Within r2SCAN on r2SCAN+rVV10 geometries, the reaction Si-CH3 + HBr → Si-Br + CH4 of one molecule with one Si-CH3 bond in amorphous hydrogenated silicon carbide (a-SiC:H) containing 42 at.% hydrogen (Si40C44H60 model) (attack at Si in 4-fold C coordination, breaking a typical 1.89 Å bond to C, which has 3 H and 1 Si nearest neighbors and bond angles of 111°, 111° and 112° with that bond) (remark: not checked against measurements; the glass is a bond-switching model) is found to have a reactant complex energy with respect to the isolated molecule and the empty glass of 1.16 eV.
The reaction Si-C + HBr → Si-Br + H-C of one molecule with one Si-C bond in amorphous SiOC (9 at.% C, no H, modeled as Si42C10O64) (site: 1.97 Å Si–C bond selected for low product energy, Si coordinated by 3 O and 1 C, leaving C by 4 Si, angles to the bond 100°, 110° and 111°) was studied in r2SCAN on r2SCAN+rVV10 geometries (remark: not checked against measurements; the glass is a bond-switching model), where its reactant complex energy with respect to the isolated molecule and the empty glass equals -0.17 eV.
Within rev-vdW-DF2 on r2SCAN+rVV10 geometries, the reaction In-O + H2S → In-SH + H-O of one molecule with one In-O bond in a-In2O3 (attack at the In of one InO5 unit, on a typical 2.1 Å bond whose leaving O is shared by 4 In at 99°, 106° and 126° to it) (remark: not checked against measurements; a learned potential made the glass; other bonds change too; the search is unsure in glasses with a metal; includes a lasting rearrangement of the glass) is found to have a reactant complex energy with respect to the isolated molecule and the empty glass of 3.88 eV.
Within r2SCAN on r2SCAN+rVV10 geometries, the reaction Si-CH3 + CH3OH → Si-OCH3 + CH4 of one molecule with one Si-CH3 bond in porous organosilicate glass (SiCOH) with two methyl groups to three Si (modelled as Si27C18O45H54) (at one 1.84 Å bond picked as typical, with the attacked Si bonded to 3 O and 1 C, and the leaving C to 3 H and 1 Si at angles of 111°, 111° and 111° to the bond) (remark: not checked against measurements; the glass is a bond-switching model) is found to have a reactant complex energy with respect to the isolated molecule and the empty glass of -0.24 eV.